Relaxed structures from a DFT study of these cases:
- an O vacancy with added F near the interface of SiO2 on Si0.5Ge0.5(001) strained to Si
- an O vacancy near the interface of SiO2 on Si0.5Ge0.5(001) strained to Si

They can include metastable forms and reference structures, such as a clean host or a free molecule. Learned potentials proposed many of the starting structures, and made any amorphous part.

A periodic cell (FGe44H6O68Si89, net moment 1 μB), relaxed in r2SCAN:
208
Lattice="10.8886 0 0 0 10.8886 0 0.5626 0.159 30.5215" pbc="T T T"
O 2.862 8.153 0.132
O 8.377 2.661 0.25
Si 4.396 4.14 0.636
Si 1.69 7.079 0.589
Si 3.933 9.315 0.625
Si 1.316 1.237 0.709
Si 9.136 9.097 0.745
Si 7.282 1.537 0.765
Si 9.446 3.777 0.837
Si 7.497 7.346 0.755
Si 2.797 5.39 1.87
Ge 5.618 8.225 1.94
Si 8.309 5.492 1.987
Ge 0.136 8.226 1.963
Si 2.81 10.874 2
Ge 5.72 2.793 2.051
Si 8.278 10.815 2.117
Ge 0.104 2.631 2.175
Ge 4.203 6.761 3.306
Ge 4.213 1.383 3.359
Si 1.53 4.08 3.396
Ge 9.707 6.786 3.425
Si 1.488 9.55 3.427
Si 7.021 4.158 3.469
Si 6.876 9.549 3.483
Ge 9.618 1.262 3.559
Si 2.874 8.174 4.741
Si 2.884 2.762 4.789
Ge 0.166 5.393 4.849
Ge 5.556 5.431 4.829
Si 8.302 8.189 4.793
Si 8.319 2.763 4.854
Ge 0.145 10.806 4.927
Ge 5.528 10.894 4.869
Ge 1.546 1.38 6.226
Ge 6.96 1.391 6.243
Si 4.193 4.08 6.231
Ge 1.564 6.814 6.208
Ge 6.972 6.821 6.223
Si 4.154 9.507 6.219
Si 9.662 4.064 6.258
Si 9.609 9.482 6.268
Si 2.864 5.417 7.627
Si 8.299 5.406 7.617
Ge 0.149 8.17 7.635
Ge 5.575 8.211 7.633
Si 2.839 10.852 7.626
Si 8.286 10.862 7.633
Ge 0.156 2.74 7.666
Ge 5.585 2.774 7.651
Ge 4.182 1.359 9.013
Si 1.549 4.082 9.048
Ge 9.649 6.768 9.028
Si 1.509 9.528 9.045
Si 6.951 9.549 9.05
Ge 9.624 1.343 9.064
Si 6.984 4.094 9.057
Ge 4.193 6.802 9.051
Si 2.886 2.748 10.442
Ge 11.037 5.385 10.447
Si 2.855 8.21 10.445
Si 8.305 8.175 10.392
Ge 5.558 10.894 10.443
Si 8.299 2.755 10.47
Ge 5.597 5.417 10.463
Ge 11.021 10.839 10.473
Ge 1.564 1.352 11.842
Ge 1.539 6.787 11.841
Ge 7.004 6.814 11.848
Si 9.599 9.481 11.823
Si 4.167 9.576 11.838
Ge 6.913 1.405 11.882
Si 4.222 4.069 11.864
Si 9.659 4.07 11.866
Ge 11.071 2.734 13.243
Si 2.912 5.417 13.239
Ge 10.962 8.12 13.22
Ge 5.598 8.262 13.182
Si 8.225 10.81 13.177
Si 8.331 5.412 13.255
Si 2.866 10.882 13.302
Ge 5.554 2.799 13.383
Ge 9.616 1.254 14.502
Si 1.593 4.087 14.634
Ge 4.271 6.857 14.603
Si 1.465 9.455 14.56
Si 7.032 4.151 14.739
Ge 9.61 6.781 14.75
Si 6.917 9.549 14.677
Ge 4.161 1.383 14.829
Si 10.95 10.736 15.867
Si 8.375 2.658 15.966
Si 2.837 8.186 15.958
Ge 11.093 5.36 16.062
Ge 5.866 5.771 16.093
Si 8.275 8.256 16.083
Si 2.99 2.989 16.198
Ge 5.624 10.894 16.184
O 1.092 0.908 16.585
Si 4.356 4.505 17.236
Si 10.068 3.603 17.263
Si 1.73 6.644 17.297
Si 7.33 1.161 17.43
Si 3.987 9.613 17.376
Si 9.456 9.765 17.371
Si 0.806 2.015 17.733
O 2.29 2.701 17.713
Ge 6.967 7.205 17.79
O 8.431 10.934 17.945
F 3.078 5.632 17.988
H 3.056 10.546 18.071
O 5.025 3.972 18.612
H 9.65 4.015 18.613
O 6.821 2.011 18.736
O 1.132 7.176 18.71
O 10.031 8.955 18.688
Si 5.348 8.56 18.902
O 0.36 1.208 19.062
Si 6.336 3.406 19.389
O 7.549 4.487 19.428
Si 10.658 7.665 19.448
O 9.616 6.412 19.476
Si 8.028 6.037 19.663
O 5.958 9.844 19.747
O 4.756 7.527 20.046
Si 10.941 1.234 20.645
O 5.836 3.131 20.882
O 11.09 8.133 20.932
O 9.348 1.165 20.995
O 0.669 2.609 21.193
Si 5.658 10.407 21.242
O 4.671 0.793 21.29
O 7.768 6.339 21.25
O 0.725 10.777 21.266
O 3.259 2.961 21.523
Si 4.723 2.347 21.747
Si 4.574 7.669 21.657
O 1.605 4.97 21.911
Si 10.96 9.43 21.894
O 7.057 10.888 21.866
O 3.05 7.269 22.014
Si 8.618 0.237 22.121
Si 1.788 3.35 22.084
O 4.943 9.199 22.064
O 9.373 9.693 22.127
O 5.537 6.67 22.473
Si 7.035 6.112 22.687
Si 2.346 6.07 22.841
O 7.013 4.549 23.132
O 5.229 2.53 23.274
O 0.803 9.149 23.296
O 8.778 0.943 23.557
O 1.531 2.833 23.589
O 3.494 5.237 23.622
O 7.717 6.965 23.882
O 1.36 6.681 23.956
Si 6.233 3.5 24.104
H 1.99 3.238 24.333
Si 0.679 8.052 24.474
O 10.031 7.735 24.767
O 7.24 2.557 24.939
Si 8.12 1.199 25.004
O 5.372 4.366 25.168
Si 3.945 5.112 25.161
Si 8.594 7.212 25.221
O 7.208 10.799 25.421
O 2.777 4.191 25.817
O 4.058 6.571 25.832
O 1.371 8.61 25.802
O 9.345 1.43 26.03
O 8.731 5.806 26.028
O 7.971 8.363 26.185
O 5.452 8.83 26.203
Si 6.896 9.554 26.424
H 2.832 10.599 26.366
O 0.785 2.679 26.664
Si 4.563 7.664 26.919
Si 2.158 9.435 26.95
Si 2.061 3.558 27.122
Si 10.182 2.23 27.152
O 9.383 3.606 27.492
Si 8.991 5.184 27.503
O 3.272 8.403 27.562
O 3.147 2.613 27.849
O 5.306 4.165 27.922
O 6.929 10.174 27.925
O 5.439 6.845 28.017
O 1.65 4.778 28.086
O 1.109 9.95 28.07
O 5.413 1.461 28.249
O 10.209 6.033 28.187
O 7.626 5.349 28.347
O 10.374 1.185 28.381
Si 4.598 2.828 28.527
Si 6.04 5.455 28.604
Si 6.175 0.234 29
Si 0.602 5.532 29.056
Si 11.032 10.76 29.086
O 9.915 9.745 29.687
O 1.418 6.726 29.78
H 7.753 7.284 29.845
O 5.103 10.217 29.813
O 7.261 0.913 29.977
O 4.449 3.127 30.113
O 10.922 4.463 30.114
H 2.441 2.291 30.221
O 5.759 5.39 30.205
O 0.958 0.323 30.4

A periodic cell (FGe44H6O68Si89, charge -1), relaxed in r2SCAN:
208
Lattice="10.8886 0 0 0 10.8886 0 0.5626 0.159 30.5215" pbc="T T T"
O 2.876 8.155 0.128
O 8.391 2.663 0.249
Si 4.416 4.142 0.629
Si 1.705 7.079 0.585
Si 3.949 9.316 0.621
Si 1.33 1.243 0.71
Si 9.155 9.102 0.742
Si 7.296 1.537 0.763
Si 9.458 3.78 0.838
Si 7.516 7.347 0.758
Si 2.814 5.389 1.865
Ge 5.633 8.226 1.941
Ge 5.734 2.794 2.05
Si 8.325 5.493 1.996
Ge 0.153 8.226 1.962
Si 2.822 10.872 2.001
Si 8.293 10.816 2.116
Ge 0.116 2.633 2.178
Ge 4.218 6.76 3.306
Ge 4.228 1.383 3.361
Si 1.547 4.081 3.397
Ge 9.725 6.788 3.431
Si 1.502 9.547 3.432
Si 7.033 4.156 3.476
Si 6.892 9.55 3.484
Ge 9.632 1.261 3.561
Si 2.888 8.169 4.746
Si 2.899 2.762 4.793
Ge 5.568 5.43 4.836
Si 8.317 8.189 4.798
Si 8.332 2.759 4.86
Ge 0.186 5.393 4.856
Ge 0.157 10.804 4.933
Ge 5.544 10.894 4.874
Ge 1.56 1.379 6.23
Si 4.205 4.081 6.245
Ge 1.583 6.811 6.224
Ge 6.986 6.822 6.228
Si 4.167 9.504 6.222
Ge 6.974 1.391 6.255
Si 9.677 4.061 6.262
Si 9.622 9.481 6.281
Si 8.313 5.404 7.623
Ge 5.588 8.21 7.643
Si 2.85 10.847 7.631
Ge 0.172 2.739 7.675
Ge 5.594 2.769 7.666
Si 2.882 5.417 7.656
Ge 0.159 8.163 7.651
Si 8.299 10.862 7.656
Ge 4.189 1.349 9.022
Ge 9.661 6.757 9.041
Ge 9.646 1.346 9.078
Si 1.559 4.073 9.07
Si 6.996 4.095 9.066
Ge 4.217 6.807 9.075
Si 1.521 9.525 9.054
Si 6.957 9.545 9.068
Si 8.312 8.162 10.405
Si 2.894 2.725 10.462
Si 8.318 2.758 10.482
Ge 5.619 5.415 10.486
Ge 11.045 5.378 10.47
Si 2.863 8.21 10.466
Ge 11.035 10.837 10.488
Ge 5.554 10.887 10.464
Si 9.611 9.469 11.829
Ge 1.573 1.333 11.881
Ge 6.923 1.406 11.878
Si 4.231 4.06 11.87
Si 9.674 4.065 11.906
Ge 1.549 6.781 11.861
Ge 7.022 6.814 11.887
Si 4.165 9.578 11.885
Ge 10.982 8.126 13.239
Ge 5.585 8.24 13.207
Si 8.225 10.799 13.168
Ge 11.082 2.716 13.278
Si 2.925 5.404 13.255
Si 8.363 5.426 13.318
Ge 5.571 2.789 13.382
Si 2.851 10.863 13.386
Ge 9.619 1.218 14.505
Ge 4.263 6.852 14.627
Si 1.598 4.076 14.656
Si 1.49 9.367 14.659
Si 6.911 9.547 14.668
Ge 4.163 1.424 14.847
Si 7.032 4.145 14.751
Ge 9.679 6.788 14.803
Si 8.39 2.647 15.947
Si 10.934 10.694 15.898
Ge 0.3 5.392 16.123
Ge 5.806 5.703 16.117
Si 2.741 7.956 16.084
Si 8.283 8.274 16.083
Si 3.065 3.083 16.245
Ge 5.583 10.867 16.171
O 1.088 0.883 16.554
Si 10.1 3.597 17.221
Si 3.937 9.529 17.312
Si 7.252 1.208 17.383
Si 4.093 4.834 17.395
Si 9.393 9.813 17.419
Si 0.846 2.005 17.698
O 2.36 2.603 17.696
Si 1.908 6.23 17.71
Ge 6.954 7.197 17.74
O 8.353 0.106 17.938
H 3.034 10.482 18.019
O 6.655 2.124 18.604
H 9.642 3.969 18.574
O 1.101 7.449 18.557
O 4.902 4.182 18.701
O 9.893 9.032 18.777
F 1.687 5.134 18.938
Si 5.337 8.559 18.852
O 0.376 1.21 19.035
Si 6.23 3.514 19.329
O 7.513 4.524 19.38
O 9.634 6.437 19.413
Si 10.654 7.723 19.396
Si 8.047 6.059 19.605
O 5.937 9.85 19.708
O 4.763 7.524 20.014
Si 10.946 1.229 20.61
O 5.838 3.144 20.846
O 11.073 8.127 20.919
O 9.349 1.154 20.959
O 0.663 2.596 21.194
O 7.801 6.346 21.212
Si 5.652 10.409 21.201
O 0.723 10.773 21.244
O 4.676 0.802 21.278
O 3.262 2.971 21.516
Si 4.587 7.668 21.62
Si 4.732 2.363 21.711
O 7.058 10.875 21.829
Si 10.958 9.425 21.867
O 1.585 4.959 21.955
O 3.068 7.252 21.993
O 4.939 9.202 22.032
Si 8.616 0.236 22.085
Si 1.786 3.339 22.07
O 9.378 9.698 22.138
O 5.566 6.685 22.447
Si 7.066 6.125 22.64
Si 2.361 6.067 22.832
O 7.036 4.567 23.114
O 5.247 2.547 23.244
O 0.811 9.153 23.273
O 8.762 0.961 23.52
O 1.55 2.799 23.579
O 3.52 5.244 23.613
O 7.753 6.972 23.849
O 1.402 6.698 23.966
Si 6.249 3.514 24.072
H 2.02 3.216 24.308
Si 0.705 8.067 24.455
O 10.064 7.735 24.779
O 7.249 2.572 24.925
Si 8.128 1.214 24.972
Si 3.97 5.118 25.145
O 5.394 4.371 25.155
Si 8.614 7.219 25.193
O 7.223 10.814 25.416
O 2.802 4.205 25.819
O 4.084 6.574 25.826
O 1.395 8.646 25.782
O 9.364 1.444 25.994
O 8.739 5.815 26.014
O 7.982 8.369 26.158
O 5.466 8.842 26.202
Si 6.914 9.563 26.407
H 2.865 10.617 26.384
O 0.805 2.683 26.656
Si 4.581 7.669 26.91
Si 2.18 9.447 26.941
Si 10.196 2.233 27.124
Si 2.081 3.563 27.112
O 9.4 3.611 27.473
Si 9.006 5.189 27.484
O 3.287 8.404 27.553
O 3.165 2.616 27.845
O 5.326 4.168 27.915
O 6.95 10.176 27.916
O 5.457 6.851 28.013
O 1.665 4.772 28.09
O 1.128 9.953 28.067
O 5.43 1.461 28.244
O 10.226 6.033 28.174
O 7.645 5.353 28.338
O 10.379 1.182 28.353
Si 4.617 2.83 28.518
Si 6.059 5.46 28.594
Si 6.195 0.234 28.991
Si 0.615 5.533 29.05
Si 11.045 10.769 29.071
O 9.934 9.752 29.684
O 1.43 6.727 29.775
H 7.778 7.277 29.848
O 5.124 10.217 29.809
O 7.278 0.913 29.972
O 4.472 3.13 30.104
O 10.929 4.472 30.114
H 2.472 2.303 30.238
O 5.779 5.392 30.197
O 0.969 0.347 30.382

A periodic cell (FGe44H6O68Si89, net moment 1 μB), relaxed in r2SCAN:
208
Lattice="10.8886 0 0 0 10.8886 0 0.5626 0.159 30.5215" pbc="T T T"
O 2.86 8.159 0.136
O 8.375 2.666 0.252
Si 4.389 4.146 0.631
Si 1.688 7.084 0.587
Si 3.931 9.321 0.625
Si 1.308 1.242 0.705
Si 9.131 9.099 0.742
Si 7.279 1.541 0.762
Si 9.441 3.783 0.841
Si 7.492 7.348 0.754
Si 2.795 5.395 1.869
Ge 5.615 8.23 1.94
Ge 5.714 2.798 2.044
Si 8.303 5.496 1.99
Ge 0.132 8.23 1.96
Si 2.805 10.88 1.996
Si 8.276 10.819 2.114
Ge 0.103 2.637 2.176
Ge 4.201 6.765 3.304
Ge 4.212 1.387 3.354
Si 1.529 4.085 3.396
Ge 9.705 6.79 3.422
Si 1.485 9.554 3.423
Si 7.015 4.159 3.467
Si 6.875 9.553 3.481
Ge 9.618 1.264 3.555
Si 2.872 8.179 4.736
Si 2.885 2.765 4.785
Si 8.318 2.765 4.848
Ge 0.163 5.398 4.846
Ge 5.553 5.434 4.827
Si 8.302 8.191 4.789
Ge 0.144 10.809 4.925
Ge 5.526 10.899 4.865
Ge 1.548 1.383 6.222
Ge 6.958 1.396 6.239
Si 4.192 4.084 6.231
Ge 1.56 6.823 6.203
Ge 6.972 6.823 6.219
Si 4.151 9.511 6.214
Si 9.659 4.067 6.253
Si 9.61 9.483 6.265
Si 2.862 5.428 7.623
Si 8.298 5.409 7.617
Ge 0.147 8.172 7.639
Ge 5.575 8.215 7.627
Si 2.838 10.855 7.625
Si 8.287 10.866 7.629
Ge 0.157 2.744 7.66
Ge 5.583 2.774 7.652
Ge 4.183 1.357 9.015
Si 1.548 4.09 9.039
Ge 4.19 6.812 9.042
Ge 9.648 6.767 9.029
Si 1.508 9.534 9.046
Si 6.953 9.551 9.042
Ge 9.63 1.344 9.053
Si 6.981 4.095 9.056
Si 2.886 2.757 10.431
Ge 11.038 5.384 10.447
Si 2.856 8.215 10.446
Si 8.3 8.176 10.39
Ge 5.564 10.891 10.443
Si 8.304 2.745 10.462
Ge 5.584 5.422 10.45
Ge 11.018 10.848 10.475
Ge 1.555 1.382 11.836
Ge 1.538 6.791 11.839
Ge 6.975 6.825 11.837
Si 9.595 9.485 11.821
Si 4.181 9.575 11.85
Ge 6.921 1.398 11.882
Si 4.222 4.071 11.86
Si 9.666 4.055 11.861
Si 2.914 5.421 13.24
Si 8.306 5.401 13.209
Ge 10.962 8.124 13.214
Ge 5.588 8.253 13.218
Si 8.223 10.803 13.193
Ge 11.065 2.729 13.274
Si 2.877 10.918 13.28
Ge 5.559 2.791 13.373
Ge 9.623 1.227 14.53
Si 1.5 9.475 14.513
Si 1.601 4.095 14.644
Ge 4.283 6.823 14.633
Si 7.042 4.137 14.717
Ge 9.58 6.748 14.678
Si 6.923 9.538 14.707
Ge 4.167 1.397 14.828
Si 2.841 8.2 15.928
Si 10.981 10.691 15.878
Si 8.374 2.647 15.974
Ge 11.053 5.372 16.021
Ge 5.868 5.705 16.103
Si 8.297 8.204 16.082
Si 3.011 3.009 16.214
Ge 5.615 10.896 16.211
O 1.093 0.893 16.586
Si 1.155 7.18 17.105
Si 10.073 3.612 17.25
Si 4.381 4.487 17.335
Si 3.977 9.594 17.387
Si 9.502 9.685 17.382
Si 7.367 1.129 17.456
Si 0.807 2.011 17.724
O 2.291 2.688 17.709
Ge 6.97 7.163 17.791
O 8.461 10.874 17.866
F 3.376 5.5 18.084
H 3.048 10.527 18.082
O 5.192 3.725 18.51
H 9.669 4.04 18.599
O 1.079 7.243 18.745
O 9.944 8.972 18.805
O 7.015 1.905 18.854
Si 5.348 8.529 18.903
O 11.233 1.207 19.051
Si 6.45 3.309 19.419
O 7.609 4.447 19.468
Si 10.619 7.683 19.537
O 9.604 6.409 19.552
Si 8.023 6.012 19.691
O 5.944 9.836 19.73
O 4.785 7.507 20.066
Si 10.947 1.237 20.638
O 5.883 3.106 20.901
O 9.357 1.181 21.001
O 11.062 8.132 21.024
O 0.697 2.61 21.17
Si 5.656 10.408 21.225
O 4.669 0.795 21.284
O 7.713 6.335 21.264
O 0.727 10.781 21.269
O 3.286 2.991 21.505
Si 4.736 2.348 21.745
Si 4.571 7.674 21.668
O 7.06 10.889 21.839
O 1.599 4.977 21.904
Si 10.96 9.46 21.946
O 3.04 7.287 22.011
Si 8.608 0.271 22.126
Si 1.807 3.359 22.063
O 4.943 9.207 22.06
O 9.38 9.738 22.195
O 5.511 6.684 22.524
Si 7.007 6.115 22.711
Si 2.329 6.086 22.829
O 6.992 4.554 23.163
O 5.216 2.528 23.285
O 0.814 9.198 23.348
O 8.725 1.014 23.549
O 1.554 2.828 23.565
O 3.471 5.256 23.623
O 1.336 6.699 23.939
O 7.711 6.97 23.893
Si 6.204 3.504 24.125
H 1.997 3.243 24.312
Si 0.674 8.064 24.489
O 10.022 7.754 24.771
Si 8.092 1.221 25.012
O 7.198 2.571 24.99
O 5.335 4.374 25.179
Si 3.916 5.13 25.161
Si 8.59 7.221 25.226
O 7.204 10.801 25.418
O 2.745 4.211 25.815
O 4.032 6.584 25.843
O 1.363 8.576 25.839
O 9.329 1.441 26.03
O 8.734 5.813 26.032
O 7.964 8.366 26.197
O 5.446 8.834 26.201
H 2.81 10.594 26.347
Si 6.89 9.559 26.422
O 0.774 2.677 26.667
Si 4.557 7.674 26.922
Si 2.152 9.434 26.958
Si 2.047 3.561 27.119
Si 10.169 2.234 27.153
O 9.38 3.613 27.5
Si 8.988 5.191 27.506
O 3.279 8.423 27.581
O 3.144 2.621 27.837
O 5.305 4.171 27.924
O 6.921 10.181 27.923
O 5.436 6.851 28.017
O 1.641 4.772 28.097
O 1.112 9.962 28.082
O 10.204 6.04 28.195
O 5.406 1.468 28.253
O 10.359 1.187 28.382
O 7.623 5.358 28.351
Si 4.59 2.836 28.522
Si 6.037 5.463 28.602
Si 6.171 0.241 28.997
Si 0.598 5.538 29.059
Si 11.021 10.766 29.087
O 9.907 9.743 29.684
O 1.418 6.732 29.778
H 7.751 7.283 29.845
O 5.102 10.225 29.817
O 7.26 0.918 29.974
O 4.433 3.138 30.108
O 10.92 4.476 30.126
H 2.433 2.286 30.209
O 5.754 5.397 30.205
O 0.933 0.332 30.412

A periodic cell (FGe44H6O68Si89, charge +1), relaxed in r2SCAN:
208
Lattice="10.8886 0 0 0 10.8886 0 0.5626 0.159 30.5215" pbc="T T T"
O 2.868 8.152 0.137
O 8.383 2.661 0.254
Si 4.402 4.138 0.629
Si 1.696 7.078 0.585
Si 3.94 9.314 0.623
Si 1.322 1.234 0.706
Si 9.142 9.095 0.744
Si 7.289 1.535 0.762
Si 9.451 3.777 0.838
Si 7.504 7.342 0.756
Si 2.803 5.388 1.865
Ge 5.625 8.223 1.939
Ge 5.726 2.793 2.047
Si 8.315 5.49 1.993
Ge 0.143 8.225 1.961
Si 2.816 10.872 2
Si 8.285 10.814 2.115
Ge 0.112 2.63 2.174
Ge 4.209 6.759 3.301
Ge 4.222 1.383 3.355
Si 1.538 4.079 3.393
Ge 9.717 6.786 3.424
Si 1.494 9.547 3.426
Si 7.025 4.154 3.47
Si 6.883 9.547 3.48
Ge 9.626 1.26 3.554
Si 2.881 8.17 4.737
Si 2.893 2.761 4.784
Ge 0.174 5.391 4.847
Ge 5.559 5.429 4.827
Si 8.311 8.187 4.789
Si 8.327 2.759 4.851
Ge 0.15 10.804 4.925
Ge 5.535 10.893 4.866
Ge 1.553 1.378 6.219
Ge 6.967 1.389 6.241
Si 4.198 4.08 6.232
Ge 1.573 6.812 6.208
Ge 6.978 6.819 6.216
Si 4.159 9.506 6.213
Si 9.668 4.063 6.254
Si 9.615 9.481 6.267
Ge 5.59 2.769 7.65
Si 2.872 5.418 7.636
Si 8.303 5.405 7.614
Ge 0.154 8.165 7.634
Ge 5.583 8.211 7.626
Si 2.843 10.85 7.621
Si 8.292 10.862 7.638
Ge 0.165 2.739 7.659
Ge 4.185 1.354 9.008
Si 1.55 4.078 9.049
Ge 4.208 6.807 9.05
Ge 9.652 6.766 9.024
Si 1.513 9.526 9.04
Si 6.954 9.546 9.049
Ge 9.638 1.346 9.058
Si 6.988 4.092 9.052
Si 2.891 2.739 10.438
Ge 11.034 5.381 10.445
Si 2.861 8.209 10.441
Si 8.306 8.17 10.39
Ge 5.557 10.891 10.442
Si 8.308 2.752 10.464
Ge 5.606 5.417 10.462
Ge 11.025 10.839 10.469
Ge 1.564 1.351 11.845
Ge 1.54 6.785 11.831
Si 9.597 9.484 11.816
Si 4.175 9.57 11.849
Ge 6.92 1.4 11.87
Si 4.227 4.068 11.854
Si 9.665 4.065 11.874
Ge 7.009 6.814 11.859
Si 2.909 5.411 13.231
Ge 10.968 8.122 13.204
Ge 5.599 8.254 13.194
Si 8.223 10.806 13.178
Ge 11.062 2.714 13.252
Si 8.342 5.413 13.275
Si 2.868 10.883 13.314
Ge 5.563 2.796 13.366
Ge 9.607 1.246 14.511
Si 1.59 4.074 14.622
Ge 4.269 6.843 14.598
Si 1.458 9.45 14.558
Si 7.029 4.139 14.735
Ge 9.633 6.793 14.743
Si 6.919 9.541 14.679
Ge 4.186 1.38 14.812
Si 10.951 10.736 15.874
Si 8.37 2.651 15.978
Si 2.846 8.189 15.953
Ge 11.088 5.342 16.057
Ge 5.867 5.769 16.096
Si 8.279 8.246 16.09
Si 2.981 2.957 16.185
Ge 5.624 10.886 16.192
O 1.096 0.917 16.577
Si 4.373 4.469 17.224
Si 10.063 3.596 17.276
Si 1.713 6.653 17.294
Si 7.326 1.155 17.446
Si 3.988 9.609 17.387
Si 9.462 9.757 17.381
Si 0.806 2.01 17.742
O 2.288 2.705 17.706
Ge 6.969 7.201 17.803
F 3.052 5.607 17.882
O 8.428 10.923 17.934
H 3.044 10.546 18.058
O 5.026 3.94 18.597
H 9.651 4.027 18.621
O 1.129 7.174 18.705
O 10.036 8.946 18.691
O 6.825 1.999 18.753
Si 5.348 8.557 18.914
O 0.36 1.193 19.059
Si 6.337 3.396 19.404
O 7.542 4.484 19.418
O 9.617 6.406 19.475
Si 10.657 7.659 19.465
Si 8.031 6.027 19.679
O 5.961 9.843 19.745
O 4.751 7.518 20.041
Si 10.946 1.223 20.651
O 5.825 3.14 20.889
O 11.096 8.128 20.939
O 9.354 1.152 20.993
O 0.676 2.605 21.18
Si 5.664 10.402 21.248
O 4.683 0.792 21.286
O 7.773 6.325 21.259
O 0.736 10.768 21.265
O 3.257 2.95 21.532
Si 4.571 7.66 21.66
Si 4.721 2.341 21.761
O 1.606 4.964 21.91
Si 10.972 9.426 21.909
O 7.067 10.872 21.863
O 3.048 7.258 22.008
Si 8.625 0.231 22.13
Si 1.784 3.344 22.089
O 4.943 9.191 22.056
O 9.386 9.689 22.137
O 5.539 6.66 22.463
Si 7.034 6.102 22.699
Si 2.347 6.061 22.845
O 7.012 4.539 23.137
O 5.235 2.518 23.283
O 0.82 9.143 23.304
O 8.779 0.949 23.557
O 1.514 2.826 23.588
O 3.498 5.23 23.621
O 7.709 6.96 23.889
O 1.36 6.673 23.957
Si 6.236 3.491 24.116
H 1.965 3.227 24.339
Si 0.68 8.042 24.481
O 10.028 7.729 24.749
Si 8.127 1.195 25.011
O 7.244 2.552 24.951
O 5.371 4.359 25.172
Si 3.945 5.109 25.163
Si 8.597 7.207 25.224
O 7.219 10.791 25.421
O 2.773 4.193 25.818
O 4.063 6.569 25.828
O 1.361 8.59 25.818
O 9.355 1.425 26.032
O 8.739 5.799 26.026
O 7.979 8.356 26.19
O 5.459 8.826 26.202
H 2.825 10.587 26.349
Si 6.903 9.548 26.425
O 0.79 2.676 26.669
Si 4.569 7.661 26.917
Si 2.159 9.427 26.95
Si 2.066 3.554 27.125
Si 10.187 2.226 27.156
O 9.387 3.601 27.497
Si 8.997 5.18 27.503
O 3.279 8.4 27.562
O 3.156 2.61 27.847
O 5.314 4.163 27.923
O 6.937 10.169 27.926
O 5.444 6.842 28.017
O 1.66 4.77 28.097
O 1.12 9.948 28.078
O 10.217 6.029 28.185
O 5.423 1.46 28.25
O 7.634 5.352 28.35
O 10.378 1.183 28.387
Si 4.606 2.825 28.524
Si 6.048 5.455 28.602
Si 6.183 0.232 28.997
Si 0.609 5.532 29.055
Si 11.038 10.757 29.087
O 9.921 9.739 29.689
O 1.422 6.728 29.779
H 7.763 7.273 29.848
O 5.112 10.218 29.817
O 7.269 0.907 29.979
O 4.454 3.124 30.112
O 10.929 4.472 30.124
H 2.449 2.285 30.218
O 5.767 5.39 30.206
O 0.957 0.318 30.41
